[optB86b-vdW] AlGeSe (space group R-3m): magnetization M = 0.00 μB per atom
[r²SCAN] L12 TiCo3 (space group Pm-3m): magnetization M = 0.71 μB per atom
[r²SCAN] TaVOs (space group P3m1): magnetization M = 0.00 μB per atom
[r2SCAN+rVV10] olivine-type LiMgAsO4: magnetization M = 0.00 μB per atom
[r2SCAN+rVV10] U3Fe3Sb4 (space group I-43d): magnetization M = 0.00 μB per atom
[r²SCAN] KBa2Ge2Cl (space group Cmmm): magnetization M = 0.00 μB per atom
[r2SCAN+rVV10] Sr4OI6 (space group P63mc): magnetization M = 0.00 μB per atom
[r2SCAN+rVV10] Cs2TeO4 (space group Pnma): magnetization M = 0.00 μB per atom
[r²SCAN] LuOsSi (space group Pnma): magnetization M = 0.00 μB per atom
[r²SCAN] K2Sn2Si2O7 (space group P-3m1): magnetization M = 0.00 μB per atom
[r²SCAN] TcSn2 (space group I4/m): magnetization M = 0.00 μB per atom
[r²SCAN] Sr2Os3B5 (space group C2): magnetization M = 0.00 μB per atom